| Compound | System | Theory | Remark | Result |
|---|---|---|---|---|
| hydroxyl-covered (0001) face of alpha-Al$_2$O$_3$ bearing 15.3 bridged OH groups per square nanometre | N atom (in C8H24N4Ta; bonded to 2 C and Ta; accepting an H bond from O; one of 4 alike) of the adsorbed product of the step O-H* + Ta(NMe2)5 → O-Ta(NMe2)4* + HNMe2, coverage 0.73 per nm² | PBEsol ΔSCF on r2SCAN+rVV10 geometries | its lab check passed, but had no case like this; the product may have lower forms | N 1s binding energy (referenced to the vacuum level of the adsorbate-free surface, calibrated to one measured line) 401.94 eV |
| NH$_2$/NH-terminated β-Si$_3$N$_4$(0001) with 6.0 NH$_2$ nm⁻² and 6.0 NH nm⁻² | surface N atom (bonded to H and Si, and to Zr of the adsorbate; donating an H bond to N; level with the adsorbate-free surface's top heavy atom) beside the adsorbed product of the step N-Zr(C5H5)(NMe2)2* + NH3 → N-Zr(C5H5)(NH2)(NMe2)* + HNMe2 (earlier: ZrCp(NMe2)3 binds at N-H and loses NMe2 as HNMe2), coverage 0.67 per nm² | PBEsol ΔSCF on r2SCAN+rVV10 geometries | its lab check passed, but had no case like this; the product may have lower forms | N 1s binding energy (referenced to the vacuum level of the adsorbate-free surface, calibrated to one measured line) 400.41 eV; N 1s CLS relative to the substrate component -0.14 eV |
| bare Si(100), with buckled dimers (p(2×2)) | N atom (in C8H24N4Ta; bonded to 2 C and Ta, and to Si of the surface) of reacted Ta(NMe2)5 (split into C6H18N3Ta (on Si) and 2 × C2H6N (on Si)), coverage 0.85 per nm² | PBEsol ΔSCF on r2SCAN+rVV10 geometries | its lab check passed, but had no case like this; other products may be lower | N 1s binding energy (referenced to the vacuum level of the adsorbate-free surface, calibrated to one measured line) 404.13 eV |
| InGaZnO$_4$ (amorphous, 6.9 surface OH per nm²) | N atom (bonded to 2 C and Ti; accepting an H bond from O; one of 3 alike) of intact adsorbed Ti(NMe2)4, coverage 0.86 per nm² | PBEsol ΔSCF on r2SCAN+rVV10 geometries | its lab check passed, but had no case like this; one small patch, and a learned potential made the glass; the surface is metastable, as it has a lower form | N 1s binding energy (referenced to the vacuum level of the adsorbate-free surface, calibrated to one measured line) 402.62 eV |
| Ir(111) (clean surface) | N atom (bonded to 2 H, and to 2 Ir of the surface) of intact adsorbed NH2, coverage 0.98 per nm² | RPBE ΔSCF on r2SCAN+rVV10 geometries | - | N 1s binding energy (referenced to the Fermi level, calibrated to one measured line) 398.49 eV |
| p(2×1)-O/Mo(110) (0.5 ML, threefold hollow) | N atom (in N2; bonded to N) of reacted N2O (split into N2 (on Mo) and O (on Mo)), coverage 0.89 per nm² | r2SCAN ΔSCF on r2SCAN+rVV10 geometries | other products may be lower | N 1s binding energy (referenced to the Fermi level, calibrated to one measured line) 398.99 eV |
| Ru(0001) slab with an ordered (2×2) overlayer of O adatoms in threefold hcp positions (¼ monolayer) | N atom (in C2H6N; bonded to 2 C, and to Ru of the surface) of reacted Sn(NMe2)4 (split into C6H18N3Sn (on Ru) and C2H6N (on Ru)), coverage 0.99 per nm² | PBEsol ΔSCF on r2SCAN+rVV10 geometries | its lab check passed, but had no case like this; other products may be lower | N 1s binding energy (referenced to the Fermi level, calibrated to one measured line) 397.58 eV |
| m-HfO$_2$(001) with TiN(111) top and bottom electrodes | mean line of the regular N atoms inside the electrode in a stack | r2SCAN ΔSCF | one small model of the interface | N 1s binding energy relative to the Fermi level, calibrated to one measured line 397.08 eV |